Relaxed structures from a DFT study of the aqueous cleavage of the Si-F bond of Si(OH)3-F by OH⁻; 2 further explicit waters

They can include metastable forms and fragments. Learned potentials proposed many of the starting structures.

The reactants' complex (1 F, 8 H, 6 O and 1 Si atoms, charge -1, singlet), relaxed in B3LYP-D4 in a continuum of water:
16
pbc="F F F"
O -0.528 0.431 0.804
Si 0.398 1.438 0.021
O 1.925 0.951 -0.316
O -0.239 1.981 -1.409
F 0.661 2.798 0.89
O 0.047 -2.125 0.833
O 2.186 -1.709 -0.788
O -3.098 0.306 0.147
H -0.186 -1.143 0.868
H 2.053 -0.007 -0.543
H 1.419 -1.983 -0.218
H 0.311 -2.36 1.735
H -1.204 2.059 -1.448
H 1.939 -1.969 -1.688
H -2.134 0.371 0.411
H -3.55 0.959 0.701

The products' complex (1 F, 8 H, 6 O and 1 Si atoms, charge -1, singlet), relaxed in B3LYP-D4 in a continuum of water:
16
pbc="F F F"
O 2.621 -1.367 -1.127
Si 1.291 -0.589 -0.57
O 1.781 0.967 -0.428
O 0.835 -1.204 0.875
F -1.207 0.085 1.733
O 0.09 -0.765 -1.673
O -2.341 -0.336 -0.554
O 0.023 2.295 1.16
H 2.517 -2.275 -1.446
H 1.19 1.546 0.121
H 0.034 -0.763 1.292
H -0.839 -0.647 -1.34
H -2.889 -1.133 -0.5
H -2.003 -0.182 0.374
H -0.579 2.867 0.661
H -0.524 1.5 1.423

An intermediate (1 F, 8 H, 6 O and 1 Si atoms, charge -1, singlet), relaxed in B3LYP-D4 in a continuum of water:
16
pbc="F F F"
O -2.297 0.201 1.437
Si -0.682 0.203 0.956
O 0.11 -1.293 0.844
O 0.157 1.63 0.662
F -0.196 0.292 2.656
O -1.123 0.164 -0.73
O 0.726 0.563 -2.631
O 2.058 -1.457 -1.158
H -2.401 0.195 2.4
H 0.481 -1.583 1.69
H -1.667 -0.597 -0.971
H 0.588 1.975 1.456
H 0.021 0.466 -1.931
H 1.101 1.445 -2.487
H 1.395 -1.45 -0.432
H 1.73 -0.755 -1.76
